Calculated properties

With RPBE//r2SCAN+rVV10, we obtain for the etch step (*Si)2SiF2 + Br2(g) → (*Si)SiBrF2 + *SiBr (Br2 breaking the Si-Si back bond; once the site has reacted with 1 F2) on Si(100)-(2×1), with one F on each dimer atom (1.18 nm² cell) (remark: not checked against measurements) an adsorption energy before reaction (negative if bound) of 0.19 eV, a reaction energy (from the separated reactants to the product) of -0.01 eV and a reaction energy (from the separated reactants to the product, at the best site found) of -0.22 eV.